First-principles data

[r2SCAN with semicore states] amorphous In-Ga-Zn oxide (In:Ga:Zn = 1:4:1), O atom (bonded to 1 In and 2 Ga at 1.84 to 2.12 Å), defect-free, quenched sample 6 (remark: such values missed their lab check; a learned potential made the glass; the sign means little, as η is near 1): electric quadrupole coupling constant C_Q of the O-17 nucleus = 4.58 MHz
[HSE06 on r2SCAN geometries] a-InGaO (In:Ga = 2:1), O atom (bonded to 4 In; 2.36 Å from the defect) at an O vacancy (charge 0; the missing O was bonded to 3 In; nearest metals In at 1.7 Å, In at 2.0 Å, In at 2.2 Å, In at 3.2 Å and In at 3.3 Å) (remark: such values missed their lab check; a learned potential made the glass): electric quadrupole coupling constant C_Q of the O-17 nucleus = -1.68 MHz
[r2SCAN with semicore states] a-InGaO (In:Ga = 1:5), O atom (bonded to 3 Ga at 1.89 to 2.02 Å), pristine, quenched model 8 (remark: such values missed their lab check; a learned potential made the glass): electric quadrupole coupling constant C_Q of the O-17 nucleus = 4.91 MHz
[LAK on r2SCAN geometries] amorphous In-Ga oxide (In:Ga = 1:2), O atom (bonded to 3 Ga at 1.81 to 2.10 Å), defect-free, quenched sample 7 (remark: such values missed their lab check; a learned potential made the glass): electric quadrupole coupling constant C_Q of the O-17 nucleus = 5.22 MHz
[HSE06 on r2SCAN geometries] a-GaZnO (Ga:Zn = 1:2), O atom (bonded to 4 Zn; 3.31 Å from the defect) at an O vacancy holding one H (charge +1; as H on metal; the missing O was bonded to 1 Ga and 2 Zn; nearest metals Ga at 1.8 Å, Zn at 1.9 Å, Zn at 2.4 Å, Zn at 3.3 Å and Zn at 3.4 Å) (remark: such values missed their lab check; a learned potential made the glass): electric quadrupole coupling constant C_Q of the O-17 nucleus = -1.86 MHz
[LAK on r2SCAN geometries] a-InZnO (In:Zn = 5:1), O atom (bonded to 3 In and 1 Zn at 2.07 to 2.46 Å), pristine, quenched model 3 (remark: such values missed their lab check; a learned potential made the glass; the sign means little, as η is near 1): electric quadrupole coupling constant C_Q of the O-17 nucleus = -2.80 MHz
[HSE06 on r2SCAN geometries] a-InGaO (In:Ga = 1:1), O atom (bonded to 3 In; 2.20 Å from the defect) at interstitial H (charge +1; as a hydroxyl; nearest metals In at 2.6 Å, In at 2.6 Å, In at 3.0 Å, In at 3.4 Å and In at 3.4 Å) (remark: such values missed their lab check; a learned potential made the glass; the sign means little, as η is near 1): electric quadrupole coupling constant C_Q of the O-17 nucleus = -3.19 MHz
[r2SCAN] a-GaZnO (Ga:Zn = 1:1), O atom (bonded to 1 Ga and 3 Zn; 3.07 Å from the defect) at interstitial H (charge +1; as a hydroxyl; nearest metals Ga at 2.4 Å, Zn at 2.6 Å, Zn at 2.6 Å, Ga at 2.6 Å and Zn at 2.7 Å) (remark: such values missed their lab check; a learned potential made the glass): electric quadrupole coupling constant C_Q of the O-17 nucleus = 2.11 MHz, quadrupole asymmetry parameter η = 0.75
[r2SCAN] a-InZnO (In:Zn = 2:1), O atom (bonded to 2 In and 1 Zn; 3.17 Å from the defect) at interstitial H (charge -1; as H on metal; nearest metals Zn at 1.7 Å, In at 2.1 Å, In at 3.0 Å, Zn at 3.3 Å and In at 3.9 Å) (remark: such values missed their lab check; a learned potential made the glass; usually not the lowest form at this charge): electric quadrupole coupling constant C_Q of the O-17 nucleus = 5.45 MHz, quadrupole asymmetry parameter η = 0.23
[LAK on r2SCAN geometries] amorphous Ga-Zn oxide (Ga:Zn = 2:1), O atom (bonded to 2 Ga and 1 Zn; 3.44 Å from the defect) at interstitial H (charge -1; as H on metal; nearest metals Ga at 1.6 Å, Zn at 1.9 Å, Ga at 3.0 Å, Ga at 3.3 Å and Ga at 3.6 Å) (remark: such values missed their lab check; a learned potential made the glass; usually not the lowest form at this charge; includes a lasting rearrangement of the glass): electric quadrupole coupling constant C_Q of the O-17 nucleus = 4.73 MHz
[LAK on r2SCAN geometries] amorphous Ga-Zn oxide (Ga:Zn = 5:1), O atom (bonded to 3 Ga at 1.85 to 1.96 Å), defect-free, quenched sample 4 (remark: such values missed their lab check; a learned potential made the glass): electric quadrupole coupling constant C_Q of the O-17 nucleus = 4.76 MHz
[r2SCAN with semicore states] amorphous In-Ga-Zn-O (In:Ga:Zn = 4:1:1), O atom (bonded to 3 In and 2 Zn at 2.18 to 2.34 Å), pristine, quenched model 6 (remark: such values missed their lab check; a learned potential made the glass; the sign means little, as η is near 1): electric quadrupole coupling constant C_Q of the O-17 nucleus = -2.26 MHz
[r2SCAN] a-InZnO (In:Zn = 1:1), O atom (bonded to 4 In; 2.54 Å from the defect) at an O vacancy with one H 2.0 Å away (charge -1; as H on metal; the missing O was bonded to 3 In and 1 Zn; the metals nearest to the vacant site are Zn at 1.5 Å, In at 2.0 Å, In at 2.3 Å, In at 2.8 Å and In at 3.0 Å) (remark: such values missed their lab check; a learned potential made the glass; it may ionize in a larger cell; metals trap two of the electrons, and in HSE06 such forms are almost never as stable as charge +1; the sign means little, as η is near 1): electric quadrupole coupling constant C_Q of the O-17 nucleus = -2.18 MHz, quadrupole asymmetry parameter η = 0.93
[r2SCAN] amorphous In-Ga-Zn-O (In:Ga:Zn = 3:2:1), O atom (bonded to 1 Ga and 2 Zn; 3.10 Å from the defect) at an O vacancy holding one H (charge -1; as H on metal; the missing O was bonded to 1 In, 1 Ga and 1 Zn; nearest metals In at 1.9 Å, Ga at 2.0 Å, Zn at 2.4 Å, In at 2.5 Å and Ga at 3.0 Å) (remark: such values missed their lab check; a learned potential made the glass; it may ionize in a larger cell; metals trap two of the electrons, and in HSE06 such forms are almost never as stable as charge +1; includes a lasting rearrangement of the glass): electric quadrupole coupling constant C_Q of the O-17 nucleus = 4.13 MHz, quadrupole asymmetry parameter η = 0.39
[HSE06 on r2SCAN geometries] amorphous In-Ga-Zn-O (In:Ga:Zn = 1:3:6), O atom (bonded to 1 In, 1 Ga and 1 Zn; 3.28 Å from the defect) at an O vacancy holding one H (charge -1; as H on metal; the missing O was bonded to 1 In, 1 Ga and 2 Zn; nearest metals Zn at 1.9 Å, Zn at 2.0 Å, Ga at 2.0 Å, In at 2.2 Å and Zn at 2.8 Å) (remark: such values missed their lab check; a learned potential made the glass; it may ionize in a larger cell; metals trap two of the electrons, and in HSE06 such forms are almost never as stable as charge +1): electric quadrupole coupling constant C_Q of the O-17 nucleus = 5.02 MHz
[HSE06 on r2SCAN geometries] reduced-density amorphous InGaZnO4 (ρ = 5.53 g cm⁻³), O atom (bonded to 1 Ga and 2 Zn; to 1 In, 1 Ga and 2 Zn without the defect; 2.76 Å from the defect) at an O vacancy with one H 2.7 Å away (charge -1; as H on metal; the missing O was bonded to 1 Ga and 2 Zn; the metals nearest to the vacant site are Ga at 1.4 Å, Zn at 1.8 Å, Ga at 2.9 Å, Zn at 3.4 Å and Ga at 3.7 Å) (remark: such values missed their lab check; a learned potential made the glass; metals trap two of the electrons, and in HSE06 such forms are almost never as stable as charge +1): electric quadrupole coupling constant C_Q of the O-17 nucleus = 5.10 MHz
[LAK on r2SCAN geometries] amorphous In-Ga-Zn-O (In:Ga:Zn = 1:2:1), O atom (bonded to 1 In, 1 Ga and 1 Zn; 2.84 Å from the defect) at an O vacancy holding one H (charge -1; as H on metal; the missing O was bonded to 1 In, 1 Ga and 1 Zn; nearest metals Zn at 1.7 Å, Ga at 1.9 Å, In at 2.6 Å, Ga at 3.0 Å and Ga at 3.4 Å) (remark: such values missed their lab check; a learned potential made the glass; it may ionize in a larger cell; metals trap two of the electrons, and in HSE06 such forms are almost never as stable as charge +1): electric quadrupole coupling constant C_Q of the O-17 nucleus = 5.38 MHz
[LAK on r2SCAN geometries] a-InZnO (In:Zn = 1:2), O atom (bonded to 3 In and 1 Zn; 2.97 Å from the defect) at interstitial H (charge -1; as a hydroxyl; nearest metals Zn at 2.2 Å, Zn at 2.4 Å, Zn at 2.5 Å, In at 2.7 Å and In at 2.7 Å) (remark: such values missed their lab check; a learned potential made the glass; metals trap two of the electrons, and in HSE06 such forms are almost never as stable as charge +1; includes a lasting rearrangement of the glass): electric quadrupole coupling constant C_Q of the O-17 nucleus = -1.50 MHz
[r2SCAN] amorphous In-Ga-Zn-O (In:Ga:Zn = 1:1:2), O atom (bonded to 2 Ga and 1 Zn; 1.82 Å from the defect) at interstitial H (charge -1; as a hydroxyl; nearest metals Zn at 2.5 Å, Ga at 2.5 Å, Zn at 2.6 Å, Ga at 2.7 Å and Zn at 2.8 Å) (remark: such values missed their lab check; a learned potential made the glass; metals trap two of the electrons, and in HSE06 such forms are almost never as stable as charge +1; includes a lasting rearrangement of the glass): electric quadrupole coupling constant C_Q of the O-17 nucleus = 4.84 MHz, quadrupole asymmetry parameter η = 0.33
[LAK on r2SCAN geometries] a-InZnO (In:Zn = 1:5), O atom (bonded to 1 In and 3 Zn at 1.94 to 2.24 Å) (the higher in coupling of 2 such), pristine, quenched model 5 (remark: such values missed their lab check; a learned potential made the glass): electric quadrupole coupling constant C_Q of the O-17 nucleus = -1.63 MHz